Computed values

BaMgCu (P4/nmm)
functional: r2SCAN
enthalpy of formation: -0.01 eV per atom

Co3RuSn6Te6 (R-3, rhombohedral)
functional: r2SCAN
enthalpy of formation: -0.20 eV per atom

HfVO4 (Cmmm)
functional: r2SCAN
K0: 242 GPa

TiO2-OI (Pbca)
functional: r2SCAN
K0: 234 GPa
expt.: TiO2 (rutile, P42/mnm): bulk modulus 216 GPa (298 K)

WZ indium monophosphide
functional: r²SCAN+rVV10, with faces that a learned potential relaxed and DFT didn't
E_f (5 nm NP, from slabs relaxed by MLIP, not DFT): -0.165 eV per atom

AlAu2GaInSn (P-4m2, tetragonal)
functional: r2SCAN
ρ: 9.42 g/cc
decomposition energy (negative if stable): 35 meV per atom
cohesive energy: 3.40 eV per atom
N(EF): 0.26 per eV per atom

O6Ti3V (R-3, rhombohedral), element: H
functional: the filling of voids (a learned potential's choice of filling)
hydrogen uptake in atoms per formula unit: 3

CaOSc2 (P4/nmm, tetragonal)
functional: r2SCAN
remark: the magnetic order is undecided
largest local moment: 0.24 μB
saturation magnetization: 0.07 T
modulus of the electron spin polarization P(EF): 15 %
energetic preference for ferromagnetism over the lowest-lying alternative ordering: 1 meV per magnetic atom